{"formula": "gas-phase dissociative electron attachment e⁻ + MoCp(OMe) → MoCp + OCH3⁻", "xc": "ωB97M-V//ωB97X-D3(BJ)", "remark": "not checked against measurements", "thermochemical threshold energy at 0 K [eV]": 3.38}